First-principles data

Formula, Space group, System, Theory, Remark, Result
InGaZnO4, P2/m, "pair made of substitutional Hf on the In site and F at an interstitial site (Hf(In)–F(i)), with its cations ordered, on the In site with 6 O neighbours at a mean 2.19 Å, net spin 1 μB at charge +1 and 0 μB at charge 0, in a metastable form at charge +1", HSE06 hybrid DFT, -, charge-state transition level (1+/0) referenced to the VBM 0.40 eV; charge-state transition level (1+/0) under the CBM 2.62 eV
ordered Mg0.125Zn0.875Se, F-43m, "substitutional Pt on the Mg site (Pt(Mg)), an ordered alloy", DD-RSH-CAM, "spin-orbit coupling matters here, and is left out; less sure for a partly filled d or f shell", charge-state transition level (1+/0) referenced to the VBM 0.94 eV; charge-state transition level (1+/0) under the CBM 2.26 eV; charge-state transition level (0/1−) referenced to the VBM 2.06 eV; charge-state transition level (0/1−) under the CBM 1.14 eV
"interstitial metal atom, Mn, in a-SiN:H with hydrogen concentration of 20 at.%", -, mean over cells' lowest sites, r²SCAN+rVV10 on r²SCAN geometries, not checked against measurements; the glass is a bond-switching model; the guest binds to a flaw of the glass in some cells; inside a band, charge-state transition level (3+/2+) referenced to the VBM -0.54 eV
wurtzite GaN, P63mc, "pair made of substitutional Li on the Ga site and substitutional Sc on the Ga site (Li(Ga)–Sc(Ga)), net spin 3 μB at charge +1 and 2 μB at charge 0", HSE06 hybrid DFT, the same atoms are lower as another defect; the spin is unsure, charge-state transition level (1+/0) referenced to the VBM 0.05 eV; charge-state transition level (1+/0) under the CBM 3.16 eV
alpha-quartz SiO2, -, "pair made of substitutional C on the O site and substitutional P on the Si site (C(O)–P(Si)), in its lowest form at each charge", DD-r²SCAN, not checked against measurements, "charge-state transition level (1+/0) referenced to the VBM 5.08 eV; pressure coefficient of the (+1/0) transition level relative to the valence band maximum 10 meV/GPa; pressure dependence of the (+1/0) level depth below EC, d(EC − ET)/dP 119 meV/GPa"
4H-SiC, -, "pair made of substitutional P on the C site and substitutional Ti on the Si site (P(C)–Ti(Si)), on the quasi-cubic site of C and the quasi-cubic site of Si, net spin 0 μB at charge +1 and 1 μB at charge 0", HISS, this method missed its lab check, charge-state transition level (1+/0) referenced to the VBM 2.46 eV; charge-state transition level (1+/0) under the CBM 1.22 eV
α-Al2O3, R-3c, "Si on Al's site next to Si on Al's site, in its lowest form at each charge", DD-r²SCAN, the pair may not be bound; not checked against measurements, "charge-state transition level (2+/2−) referenced to the VBM 7.78 eV; pressure coefficient of the (+2/-2) transition level relative to the valence band maximum 39 meV/GPa; pressure dependence of the (+2/-2) level depth below EC, d(EC − ET)/dP 11 meV/GPa"
quartz-type GeO2, -, substitutional Au on the Ge site (Au(Ge)), DD-RSH-CAM, "not converged with the cell's size; spin-orbit coupling matters here, and is left out; less sure for a partly filled d or f shell; the host's gap may be too wide", charge-state transition level (3+/2+) referenced to the VBM 2.51 eV; charge-state transition level (3+/2+) under the CBM 5.86 eV; charge-state transition level (2+/0) referenced to the VBM 3.76 eV; charge-state transition level (2+/0) under the CBM 4.62 eV
ordered In0.125Al0.875N, Cm, "substitutional Pt on the In site (Pt(In)), an ordered alloy", r²SCAN with HSE06 band edges, "spin-orbit coupling matters here, and is left out; less sure for a partly filled d or f shell; an unsure finite-size correction; the host's gap may be too narrow", charge-state transition level (2−/3−) referenced to the VBM 4.20 eV; charge-state transition level (2−/3−) under the CBM 0.33 eV
hexagonal MoTe2, -, substitutional Pt on the Mo site (Pt(Mo)), G0W0 from r²SCAN + r²SCAN+rVV10 relaxation energies, "spin-orbit coupling matters here, and is left out; less sure for a partly filled d or f shell; a charge may not be stable; not converged with the cell's size; not checked against measurements", charge-state transition level (2+/1+) referenced to the VBM -0.08 eV; charge-state transition level (1−/2−) referenced to the VBM 0.96 eV
ordered Hf0.5Zr0.5O2, Pc, "N at an interstitial site (N(i)), net spin 1 μB at charge 0 and 0 μB at charge -1", r2SCAN meta-GGA, this method missed its lab check, charge-state transition level (0/1−) referenced to the VBM 1.87 eV; charge-state transition level (0/1−) under the CBM 2.60 eV
cubic diamond (C), -, "pair made of substitutional Mg and substitutional S (Mg(C)–S(C)), in its lowest form at each charge", DD-r²SCAN, -, "charge-state transition level (1+/0) referenced to the VBM 1.20 eV; pressure coefficient of the (+1/0) transition level relative to the valence band maximum 5 meV/GPa; pressure dependence of the (+1/0) level depth below EC, d(EC − ET)/dP 1 meV/GPa"
zinc-blende InP, F-43m, "In on P's site, in its lowest form at each charge", r2SCAN meta-GGA, the spin is unsure, "charge-state transition level (0/1−) referenced to the VBM 0.77 eV; pressure coefficient of the (0/-1) transition level relative to the valence band maximum -1 meV/GPa; pressure dependence of the (0/-1) level depth below EC, d(EC − ET)/dP 86 meV/GPa"
ordered Mg0.5Zn0.5O, Pmc21, "K at an interstitial site (K(i)), an ordered alloy", DD-RSH-CAM + a hydrogenic model with r²SCAN's band mass, a lower state may be missing; the host's gap may be too wide; this method missed its lab check, charge-state transition level (1+/0) referenced to the VBM 5.65 eV; charge-state transition level (1+/0) under the CBM 0.08 eV
InAl3As4, P-43m, "interstitial Cl, an ordered alloy", r²SCAN with HSE06 band edges, a lower state may be missing, charge-state transition level (1+/1−) referenced to the VBM 0.96 eV; charge-state transition level (1+/1−) under the CBM 1.19 eV
MgZn3Se4, P-43m, "Ti on Zn's site, an ordered alloy", DD-RSH-CAM, less sure for a partly filled d or f shell; this method missed its lab check, charge-state transition level (2+/1+) referenced to the VBM 0.37 eV; charge-state transition level (2+/1+) under the CBM 3.00 eV; charge-state transition level (1+/0) referenced to the VBM 1.77 eV; charge-state transition level (1+/0) under the CBM 1.60 eV